missing N atom near the interface of a SiO₂ film on GaN(11̄00) (6.2 Å into the GaN from interface 1, total charge +2, reaction: H in the N vacancy → the vacancy + H on a nearby anion) was studied in r²SCAN (remark: one path at one site in one model; a higher saddle may be missing; only H's modes are counted; not checked against measurements), where its zero-point energy correction to the forward activation energy, with hydrogen equals 0.006 eV, its ZPE(TS) − ZPE(initial state), D isotope equals 0.004 eV, its ΔZPE of the reverse barrier with hydrogen equals -0.146 eV, its ΔZPE of the reverse barrier with deuterium equals -0.104 eV, its ZPE(final state) − ZPE(initial state), H isotope equals 0.152 eV and its ZPE(final state) − ZPE(initial state), D isotope equals 0.108 eV.
Within r²SCAN, an O vacancy in the interfacial region between an amorphous Al₂O₃ film and the ZnO(112̄0) substrate (5.5 Å into the ZnO from interface 1, total charge 0, reaction: the O vacancy + H2 → 2 H on its cations) (remark: one path at one site in one model; only H's modes are counted; not checked against measurements) is found to have a zero-point energy correction to the forward activation energy, with hydrogen of -0.143 eV, a ZPE(TS) − ZPE(initial state), D isotope of -0.101 eV, a ΔZPE of the reverse barrier with hydrogen of -0.077 eV, a ΔZPE of the reverse barrier with deuterium of -0.054 eV, a ZPE(final state) − ZPE(initial state), H isotope of -0.066 eV and a ZPE(final state) − ZPE(initial state), D isotope of -0.047 eV.
Within r²SCAN, silicon dangling bond with two Si neighbors and one O neighbor, near the interface between Si(001) and HfSiO₄ (0.6 Å into the Si from interface 2, the lower (001) face of Si against HfSiO4, total charge 0, reaction: Si-H + HF → Si-F + H2) (remark: one path at one site in one model; an end point may not be fully relaxed; more than one step, with one saddle converged; HSE06 and r2SCAN have different tops; only H's modes are counted; not checked against measurements) is found to have a zero-point energy correction to the forward activation energy, with hydrogen of -0.107 eV, a ZPE(TS) − ZPE(initial state), D isotope of -0.076 eV, a ΔZPE of the reverse barrier with hydrogen of 0.026 eV, a ΔZPE of the reverse barrier with deuterium of 0.018 eV, a ZPE(final state) − ZPE(initial state), H isotope of -0.133 eV and a ZPE(final state) − ZPE(initial state), D isotope of -0.094 eV.
an O₂Ge≡Ge• centre near the GeO₂/Ge(001) interface, model 2 (1.1 Å into the amorphous GeO2 from interface 1, total charge 0, reaction: Ge-H + H2O → Ge-OH + H2) was studied in r²SCAN (remark: one path at one site in one model; an end point may not be fully relaxed; only H's modes are counted; not checked against measurements), where its zero-point energy correction to the forward activation energy, with hydrogen equals -0.176 eV, its ZPE(TS) − ZPE(initial state), D isotope equals -0.125 eV, its ΔZPE of the reverse barrier with hydrogen equals -0.077 eV, its ΔZPE of the reverse barrier with deuterium equals -0.054 eV, its ZPE(final state) − ZPE(initial state), H isotope equals -0.099 eV and its ZPE(final state) − ZPE(initial state), D isotope equals -0.070 eV.
Within r2SCAN+rVV10, V_O near the interface of amorphous HfO₂ deposited on monolayer MoS₂ (1.6 Å into the amorphous HfO2 from interface 2, total charge +1, reaction: H in the O vacancy → the vacancy + H on a nearby anion) (remark: one path at one site in one model; the vacancy has moved by the end; may include a change elsewhere in the stack; only H's modes are counted; not checked against measurements) is found to have a zero-point energy correction to the forward activation energy, with hydrogen of -0.081 eV, a ZPE(TS) − ZPE(initial state), D isotope of -0.058 eV, a ΔZPE of the reverse barrier with hydrogen of -0.196 eV, a ΔZPE of the reverse barrier with deuterium of -0.139 eV, a ZPE(final state) − ZPE(initial state), H isotope of 0.115 eV and a ZPE(final state) − ZPE(initial state), D isotope of 0.081 eV.
an O monovacancy close to the am-SiO₂/beta-Ga₂O₃(2̄01) heterointerface (0.9 Å into the β-Ga2O3 from interface 2, total charge +1, reaction: H in the O vacancy → the vacancy + H on a nearby anion) was studied in r²SCAN (remark: one path at one site in one model; the products have a lower arrangement; only H's modes are counted; not checked against measurements), where its zero-point energy correction to the forward activation energy, with hydrogen equals -0.062 eV, its ZPE(TS) − ZPE(initial state), D isotope equals -0.044 eV, its ΔZPE of the reverse barrier with hydrogen equals -0.180 eV, its ΔZPE of the reverse barrier with deuterium equals -0.127 eV, its ZPE(final state) − ZPE(initial state), H isotope equals 0.118 eV and its ZPE(final state) − ZPE(initial state), D isotope equals 0.084 eV.
Within r2SCAN+rVV10, V_O near the interface of amorphous Al₂O₃ deposited on monolayer MoS₂ (3.7 Å into the amorphous Al2O3 from interface 1, total charge 0, reaction: the O vacancy + H2 → 2 H on its cations) (remark: one path at one site in one model; an end point may not be fully relaxed; may include a change elsewhere in the stack; only H's modes are counted, with one too many at the saddle; not checked against measurements) is found to have a zero-point energy correction to the forward activation energy, with hydrogen of -0.118 eV, a ZPE(TS) − ZPE(initial state), D isotope of -0.084 eV, a ΔZPE of the reverse barrier with hydrogen of -0.192 eV, a ΔZPE of the reverse barrier with deuterium of -0.136 eV, a ZPE(final state) − ZPE(initial state), H isotope of 0.074 eV and a ZPE(final state) − ZPE(initial state), D isotope of 0.052 eV.